DFT results

We ran PET-OMat-S (machine-learned potential) on CaTl2SiSe4 (#121) and found that its energy of formation is -0.8 eV per atom.
When BaAlCuAs2 (I-4m2) is calculated with HSE, the calculated smallest direct gap is 0.742 eV, the shear modulus (Hill average) is 30.32 GPa, the Young's modulus (Hill average) is 77.77 GPa, the elastic constant C11 is 141.5 GPa, the elastic constant C12 is 14.34 GPa and the elastic constant C13 is 29.99 GPa.
We ran SevenNet-l3i5 (machine-learned potential) on Sc2OS (R-3m) and found that its bulk modulus is 120 GPa.
We ran r²SCAN+D3(BJ)-ATM on Ba3Sr3AsP2Br3 (#8) and found that its highest zone-centre vibration of the computed cell is 233.2 cm⁻¹ and its energy of mixing from BaSrPBr and BaSrAsBr in the R3m structure is 0.542 meV/atom.
We ran GGA-PBEsol on MgLuY (#107) and found that its resistivity times mean free path, ρλ (along c) is 25.46 10⁻¹⁶ Ω m².
We ran GGA-PBEsol on TiTaPdAl3 (Amm2) and found that its energy of formation is -0.5 eV per atom.
When Tl3TeBr (#12) is calculated with rVV10, the volume is 37 Å³ per atom.
We ran LDA on TiRu3 (#194) and found that its calculated band gap is 0.0 eV.